Computed values

r2SCAN+rVV10 gives Rh$_{3}$Cu$_{2}$Sb (space group P$\bar{3}$m1, trigonal) a shear modulus of 64 GPa and a Young's modulus of 175 GPa.

r2SCAN+rVV10 gives the (11$\bar{2}$6) face of CrTiN$_{2}$ (space group R$\bar{3}$m, rhombohedral) a surface energy of 2.6 J/m2.

r2SCAN gives Ca4Ag3In (space group R-3m) a volume of 26 Å³/atom.

r2SCAN gives the (10-13) surface of Nb2Cu3Ga (space group P63/mmc) a surface energy of 2.1 J/m2.

r2SCAN predicts that ordered Cd$_{0.25}$Zn$_{0.75}$S (space group P$\bar{4}$3m, cubic) has a binding energy of a hydrogen-like donor of 36.0 meV, an orbital radius of a hydrogen-like donor of 22.7 Å and a static permittivity that screens a point charge of 8.8.

r2SCAN predicts that the (10-12) surface of K2HfO3 (space group P63/mcm) has a surface energy of 0.7 J/m2.

r2SCAN+rVV10 predicts that a neutral missing Se atom in InAsSe (space group C2/m, monoclinic) (Se-rich) has a formation energy of 2.3 eV.

r2SCAN predicts that Hf$_{15}$TaC$_{8}$N$_{8}$ (space group P1, triclinic) has a density of 13.29 g/cm³, an energy above competing phases of 16 meV/atom, a cohesive energy of 7.85 eV/atom and a states at Fermi level of 0.22 per eV per atom.